DFT results

| formula | symmetry | case | functional | remark | CBM effective mass [m_0] |
|---|---|---|---|---|---|
| strontium lanthanum gallate (SrLaGaO4) | #107 | +2% [110] uniaxial strain | PBEsol | - | 0.65 |
| MoSSe | #187 | +1% [11-20] uniaxial strain | LDA | - | 0.62 |
| half-Heusler LiCdP | #216 | - | PBE | - | 0.08 |
| Pb2ZrSnO6 | #38 | -2% biaxial strain parallel to (100) | r2SCAN | doubtful | 0.36 |
| BaPbSn2O6 | #123 | - | GLLB-SC | - | 0.29 |
| Al8As7Sb | #25 | - | PBEsol | - | 0.26 |
| potassium tetrafluorochlorate (KClF4) | #140 | - | PBEsol | - | 1.58 |
| Sn3SO6 | #63 | with the lattice vectors of Pb3SO6 | rev-vdW-DF2 | - | 0.98 |